Simulation summary

Crystal	Space group	Theory	Calculated density [g/cm³]	Mean nearest-neighbour (NN) spacing [Å]	a-axis lattice constant [Å]	c lattice constant [Å]	⟨d_NN⟩ (As site, 4-fold coordination) [Å]
LuAsO4	P4/nbm	GGA-PBEsol	7.876	1.819	5.338	4.644	1.721